DFT results

compound & symmetry & case & method & result & measured \\
\hline
Zr2TaMoC4 & P1 & - & r²SCAN & lattice constant a 3.217 angstrom; b-axis length 5.565 angstrom; cell parameter along the c axis 5.574 angstrom & - \\
Zr$_3$C$_2$N & C2/m, No. 12 & - & r²SCAN & lattice constant a 5.726 angstrom; b-axis length 3.305 angstrom; cell parameter along the c axis 8.098 angstrom; density ρ 6.754 g cm⁻³; avg. NN distance r$_{NN}$ 2.317 angstrom; average nearest-neighbor distance around Zr (CN = 6) 2.338 angstrom & - \\
ordered Ge$_{0.4}$Si$_{0.6}$ & C2/c, No. 15 & - & HSE & lattice constant a 12.34 angstrom; b-axis length 5.520 angstrom; cell parameter along the c axis 8.731 angstrom; density ρ 3.622 g cm⁻³; avg. NN distance r$_{NN}$ 2.369 angstrom; β (conventional cell) 135.0 ° & - \\
face-centered cubic Ir & - & Co$_\text{Ir}$, 6.25% Co & GGA-PBEsol & lattice constant a 3.813 angstrom; average of the 12 shortest interatomic distances from the doping site 2.682 angstrom; ΔV/V (per-atom volumes) -1.381 % & - \\
post-perovskite MgGeO3 & Cmcm & Lu substituting for Mg, 1 in 6 & r²SCAN & lattice constant a 2.882 angstrom; b-axis length 9.455 angstrom; cell parameter along the c axis 7.006 angstrom; average of the 8 shortest interatomic distances from the doping site 2.296 angstrom; ΔV/V (per-atom volumes) 4.966 % & - \\
Cr$_2$Ta & Fd$\bar{3}$m, No. 227 & Bi$_\text{Cr}$, 1 in 16 & r²SCAN & lattice constant a 6.978 angstrom; average of the 6 shortest interatomic distances from the doping site 2.641 angstrom; ΔV/V (per-atom volumes) 3.701 % & - \\
fergusonite YNbO4 & C2/c & Sb substituting for Y, 1 in 4 & HSE & lattice constant a 6.995 angstrom; b-axis length 11.01 angstrom; cell parameter along the c axis 5.026 angstrom; average of the 8 shortest interatomic distances from the doping site 2.441 angstrom; ΔV/V (per-atom volumes) 1.002 % & - \\
In3Ga3PSb5 & Cm & B substituting for Ga (site 1 of 3), 11.1% B & HSE & lattice constant a 14.41 angstrom; b-axis length 4.368 angstrom; cell parameter along the c axis 12.39 angstrom; average of the 4 shortest interatomic distances from the doping site 2.280 angstrom; ΔV/V (per-atom volumes) -2.627 % & - \\
Th3P4-type Np$_3$As$_4$ & - & - & GGA-PBEsol & lattice constant a 8.354 angstrom & a = 8.516 Å (Th3P4 type) \\
SnAgPd$_2$ & Fm$\bar{3}$m, No. 225 & - & r²SCAN & lattice constant a 6.442 angstrom; density ρ 10.92 g cm⁻³; avg. NN distance r$_{NN}$ 2.789 angstrom; shortest nearest-neighbor distance 2.789 angstrom & - \\
Mg$_3$BN$_3$ & P6$_3$/mmc, No. 194 & Hf$_\text{Mg}$ (3-fold site), 1 in 18 & r²SCAN & lattice constant a 3.618 angstrom; cell parameter along the c axis 15.43 angstrom; average of the 3 shortest interatomic distances from the doping site 2.068 angstrom; ΔV/V (per-atom volumes) 1.017 % & - \\
Be3ZnO4 & I-42m & Hg substituting for Zn, 1 in 4 & r²SCAN & lattice constant a 4.081 angstrom; cell parameter along the c axis 7.870 angstrom; average of the 4 shortest interatomic distances from the doping site 2.109 angstrom; ΔV/V (per-atom volumes) 3.403 % & - \\
ordered BaSe$_{0.8}$Te$_{0.2}$ & Immm, No. 71 & - & HSE & lattice constant a 4.737 angstrom; b-axis length 6.731 angstrom; cell parameter along the c axis 23.74 angstrom; density ρ 4.958 g cm⁻³; avg. NN distance r$_{NN}$ 3.316 angstrom; average nearest-neighbor distance around Se (CN = 6) 3.340 angstrom & - \\
In$_2$Sc$_2$Y$_3$N$_7$ & Imm2, No. 44 & Sn$_\text{In}$ (site 2 of 2), 1 in 4 & r²SCAN & lattice constant a 3.320 angstrom; b-axis length 4.756 angstrom; cell parameter along the c axis 23.20 angstrom; average of the 6 shortest interatomic distances from the doping site 2.250 angstrom; ΔV/V (per-atom volumes) -0.612 % & - \\
Pd$_3$CoSi$_4$ & Pm, No. 6 & Bi$_\text{Si}$ (site 4 of 4), 1 in 16 & r²SCAN & lattice constant a 5.543 angstrom; b-axis length 3.419 angstrom; cell parameter along the c axis 6.068 angstrom; average of the 8 shortest interatomic distances from the doping site 2.707 angstrom; ΔV/V (per-atom volumes) 3.446 % & - \\
W3MoS2Se4Te2 & P3m1 & - & r²SCAN+D3(BJ) & lattice constant a 3.318 angstrom; cell parameter along the c axis 26.35 angstrom & - \\
Pt$_2$MoSi$_3$ & Pmc2$_1$, No. 26 & Cu$_\text{Pt}$ (10-fold site), 1 in 8 & r²SCAN & lattice constant a 3.463 angstrom; b-axis length 9.195 angstrom; cell parameter along the c axis 5.503 angstrom; average of the 10 shortest interatomic distances from the doping site 2.638 angstrom; ΔV/V (per-atom volumes) -0.759 % & - \\
Mn2Ga2Ge & P-3m1 & - & r²SCAN & lattice constant a 4.160 angstrom; cell parameter along the c axis 5.091 angstrom & - \\
purple plague (Al$_2$Au) & Fm$\bar{3}$m, No. 225 & Sn$_\text{Au}$, 12.5% Sn & r²SCAN & lattice constant a 6.059 angstrom; average of the 8 shortest interatomic distances from the doping site 2.810 angstrom; ΔV/V (per-atom volumes) 2.454 % & - \\
InPt$_2$Ba & P6$_3$/mmc, No. 194 & - & r²SCAN & lattice constant a 4.656 angstrom; cell parameter along the c axis 11.07 angstrom; density ρ 10.26 g cm⁻³; avg. NN distance r$_{NN}$ 2.851 angstrom; shortest nearest-neighbor distance 2.727 angstrom & - \\
PtMn$_2$Ti & P4/mmm, No. 123 & Mo$_\text{Ti}$, 1 in 8 & r²SCAN & lattice constant a 3.876 angstrom; cell parameter along the c axis 3.915 angstrom; average of the 12 shortest interatomic distances from the doping site 2.745 angstrom; ΔV/V (per-atom volumes) -0.336 % & - \\
hexagonal CoMnGe & P6$_3$/mmc, No. 194 & Pd$_\text{Co}$, 1 in 12 & r²SCAN & lattice constant a 4.087 angstrom; cell parameter along the c axis 5.369 angstrom; average of the 11 shortest interatomic distances from the doping site 2.681 angstrom; ΔV/V (per-atom volumes) 1.648 % & - \\
HfSi$_2$O$_6$ & C2/c, No. 15 & - & HSE & lattice constant a 9.879 angstrom; b-axis length 9.148 angstrom; cell parameter along the c axis 5.383 angstrom & - \\
Sn$_2$Co$_3$ & C2/m, No. 12 & Sb$_\text{Sn}$ (6-fold site), 1 in 12 & r²SCAN & lattice constant a 9.207 angstrom; b-axis length 5.312 angstrom; cell parameter along the c axis 7.151 angstrom; average of the 6 shortest interatomic distances from the doping site 2.662 angstrom; ΔV/V (per-atom volumes) 0.206 % & - \\